r2SCAN, under hydrostatic pressure gives tetragonal ScNbNi2Sn2 (#122) a bulk modulus K under hydrostatic loading of 131 GPa.